First-principles data

Crystal  Symmetry  Case  Functional  Remark  Result
Mg2Si  Fm-3m  +3% biaxial strain in the (110) plane  r2SCAN  -  minimum optical phonon frequency ω_min at the Γ point (imaginary modes negative) 236.8 cm-1
InAl3N4  Amm2  +1.5% biaxial strain in the (001) plane  HSE06  -  calculated E_g^dir 3.159 eV
ZrTi2Ni3Si3 (zirconium titanium nickel silicide)  P3m1  -1.5% (0001) biaxial strain  LDA  -  V/N 14 Å3/atom
ordered Sn0.25Ge0.25Si0.5O2  Cmm2  -  r2SCAN  -  unit-cell parameter a 6.121 angstrom; b lattice parameter 6.263 angstrom; lattice parameter c 5.744 angstrom; ρ_calc 5.664 g/cc; average nearest-neighbor distance ⟨d_NN⟩ 1.812 angstrom
Ti4NbCo  P4/mmm  -  mBEEF  doubtful: it includes the strain energy of another functional's geometry  E_form -0.1 eV per atom
Mg2ZnN2 (magnesium zinc nitride)  I4/mmm  at p = 16 GPa  r2SCAN  -  V/N 11 Å3/atom
Na2Hf2O5  C2/m  -  r2SCAN  doubtful  hole effective mass (harmonic mean over directions) 3.507 m_0
Li2ZnPbO4 (lithium zinc lead oxide)  I-42m  lattice fixed to that of Li2CdPbO4  HSE06  -  calculated band gap E_g 1.9 eV